Computed values

Q: What does PBEsol give for InGa5BAs7 [R3m] (+3% uniaxial strain along [0001], other dimensions held)?
A: The strain-induced change in total energy is 9.180 meV per atom and the uniaxial normal stress (compression negative) is 4.326 GPa.

Task: estimate the HSE06 result for rhombohedral Lu2Sc3AgSe8 [R3m, No. 160].
Answer: computed smallest direct gap 2.285 eV

Q: What does HSE06 give for tetragonal Na2CsNbO4 [I-42m, No. 121] (remark: without LO-TO splitting)?
A: The top zone-centre optical mode is 829 cm^-1.

Q: What does PBEsol give for monoclinic ZnN6 [C2, No. 5] (uniaxial [100] strain of +3%)?
A: The low-frequency dielectric constant is 5.

Q: What does PET-MAD-S 1.6+D3(BJ) (machine-learned potential) give for monoclinic CsK4F5 [C2/m, No. 12]?
A: The volume is 20 Å³/atom.

Q: What does PBEsol give for rhombohedral ScInS2 [R-3m, No. 166]?
A: The isotropic shear modulus μ (Hill approximation) is 31.70 GPa, the VRH Young's modulus is 79.70 GPa, the total energy with respect to the R3m structure is -7.16 meV per atom, the isotropic Poisson ratio (VRH) is 0.257 and the speed of sound (longitudinal, polycrystalline) is 4.742 km s⁻¹.

Task: estimate the evGW@r2SCAN result for orthorhombic CsH2I [Pmmn, No. 59] (biaxially strained by +1.6% in the (001) plane).
Answer: computed energy band gap 7.9 eV

Q: What does HISS give for trigonal NiPtSb2 [P-3m1, No. 164]?
A: The computed energy band gap is 0.0 eV.

Task: estimate the r2SCAN result for rhombohedral MgCN2 [R-3m, No. 166] (uniaxial [0001] strain of +1%) (remark: doubtful).
Answer: Tr(κ_L)/3 at 300 K 27.10 W/m-K and c-axis phonon thermal conductivity κ_ph at T = 300 K 31.19 W/m-K

Q: What does HSEsol+SOC give for GaPSe4 [P-42c] (at 1 GPa)?
A: The computed energy band gap is 2.2 eV.

Q: What does r2SCAN+D3(BJ) give for tetragonal MgCdZn2S4 [I-42m, No. 121] (uniaxial [110] strain of +1.5%)?
A: The one-third of the trace of the high-frequency dielectric tensor is 4.972 and the n_avg (long-wavelength limit, mean over directions) is 2.230.

Task: estimate the PBEsol result for ZrPtZn2 [F-43m].
Answer: K_0 153 GPa